Computed values

compound	symmetry	method	result
rhombohedral Mo<sub>3</sub>Ti<sub>2</sub>V<sub>2</sub>	R-3m, no. 166	DFT (r2SCAN)	Ti 3d PDOS per atom integrated over occupied states 2.9; DOS-weighted average of E − E<sub>F</sub> over occupied Ti 3d states -1.65 eV; V 3d PDOS per atom integrated over occupied states 3.9; DOS-weighted average of E − E<sub>F</sub> over occupied V 3d states -1.51 eV; Mo 4d PDOS per atom integrated over occupied states 5.4; DOS-weighted average of E − E<sub>F</sub> over occupied Mo 4d states -2.21 eV
tetragonal MnNi<sub>5</sub>Si	P4/mmm, no. 123	DFT (r2SCAN)	Mn 3d contribution to N(E<sub>F</sub>) in states per eV per Mn atom 0.31; Ni 3d contribution to N(E<sub>F</sub>) in states per eV per Ni atom 0.87; Si 3p contribution to N(E<sub>F</sub>) in states per eV per Si atom 0.19
Y2PdZn	P21/m	DFT (r2SCAN)	bandwidth of hyperbolic dispersion 0.00 eV; average interband ε₂ between 800 and 2500 nm 41
orthorhombic Ti<sub>3</sub>Zn<sub>5</sub>	Cmmm, no. 65	DFT (r2SCAN)	maximum ρλ over the transport axes 27.7 ×10⁻¹⁶ Ω m²
monoclinic ScTe<sub>4</sub>Zr	P2/m, no. 10	r2SCAN+rVV10	absorptive part of the interband relative permittivity at 0.5 eV 21; absorptive part of the interband relative permittivity at 0.75 eV 9.2; absorptive part of the interband relative permittivity at 1 eV 5.2; absorptive part of the interband relative permittivity at 1.25 eV 7.8; absorptive part of the interband relative permittivity at 1.5 eV 12; absorptive part of the interband relative permittivity at 2 eV 13
monoclinic Bi<sub>2</sub>Cs<sub>2</sub>Tl	C2/c, no. 15	r2SCAN+rVV10	Tl 6s contribution to N(E<sub>F</sub>) in states per eV per Tl atom 0.057; Tl 6p contribution to N(E<sub>F</sub>) in states per eV per Tl atom 0.078; Bi 6s contribution to N(E<sub>F</sub>) in states per eV per Bi atom 0.013; Bi 6p contribution to N(E<sub>F</sub>) in states per eV per Bi atom 0.42
monoclinic Ge<sub>4</sub>InNi<sub>2</sub>Tm<sub>4</sub>	C2/m, no. 12	DFT (r2SCAN)	volume-specific absorption cross-section σ<sub>abs</sub>/V of a small sphere in H₂O (400–700 nm) 13 μm²/μm³; volume-specific absorption cross-section σ<sub>abs</sub>/V of a small sphere in H₂O (700–1350 nm) 4.9 μm²/μm³
cubic strontium hexafluorozirconate	Fm-3m, no. 225	DFT (r2SCAN)	NN Zr–F separation 2.02 angstrom; NN Sr–F separation 2.42 angstrom
orthorhombic CaPd<sub>5</sub>Sb<sub>2</sub>	Immm, no. 71	DFT (r2SCAN)	absorptive part of the interband relative permittivity at 3 eV 8.0; absorptive part of the interband relative permittivity at 5 eV 5.2
tetragonal AuHfZr	I4mm, no. 107	DFT (r2SCAN)	absorptive part of the interband relative permittivity at 0.5 eV 40; absorptive part of the interband relative permittivity at 0.75 eV 47; absorptive part of the interband relative permittivity at 1 eV 36; absorptive part of the interband relative permittivity at 1.25 eV 26; absorptive part of the interband relative permittivity at 1.5 eV 29; absorptive part of the interband relative permittivity at 2 eV 23
orthorhombic Al<sub>4</sub>AuLa	Cmcm, no. 63	DFT (r2SCAN)	La 5d contribution to N(E<sub>F</sub>) in states per eV per La atom 0.38; La 4f contribution to N(E<sub>F</sub>) in states per eV per La atom 0.10; Au 5d contribution to N(E<sub>F</sub>) in states per eV per Au atom 0.053; Al 3p contribution to N(E<sub>F</sub>) in states per eV per Al atom 0.19
monoclinic CoLa<sub>2</sub>O<sub>6</sub>Sn	C2/m, no. 12	r2SCAN+U	effective mass of electrons 44.00 m_0